Calculated properties

At the LDA level, monoclinic Ti4PbO9 [C2, monoclinic] (at the lattice parameters of PbGe4O9) shows a calculated smallest valence-to-conduction band gap at the same k-point of 2.829 eV.
According to GGA-PBEsol, SrAcGaO4 [I4mm] has a calculated smallest valence-to-conduction band gap at the same k-point of 3.537 eV.
According to HSE, tetragonal PbSn2Si5 [P-42m, tetragonal] has a calculated smallest valence-to-conduction band gap at the same k-point of 0.544 eV.
According to evGW0@r2SCAN, monoclinic SrH2PbO2BrCl [Cm, monoclinic] has a calculated smallest valence-to-conduction band gap at the same k-point of 5.375 eV.
At the rev-vdW-DF2 level, monoclinic ZrCu2S3 [C2/m, monoclinic] shows a calculated smallest valence-to-conduction band gap at the same k-point of 0.670 eV.
At the DD-RSH-CAM+SOC level, orthorhombic Na2Sr2AsPO8 [Amm2, orthorhombic] shows a calculated smallest valence-to-conduction band gap at the same k-point of 8.197 eV.
At the GLLB-SC level, tetragonal Ga2BAs3 [I-4m2, tetragonal] shows a calculated smallest valence-to-conduction band gap at the same k-point of 0.961 eV.
At the DD-RSH-CAM level, delafossite copper aluminum oxide [R-3m, rhombohedral] ([11-20] axis strained uniaxially by +0.8%) shows a calculated smallest valence-to-conduction band gap at the same k-point of 5.308 eV.